Simulation summary

formula; case; theory; E_f [eV]
C49 HfSi2; neutral vacant silicon site (next to 6 Hf and 2 Si), Hf-rich case, periodic cell with 30 atoms; DFT (r2SCAN); -0.21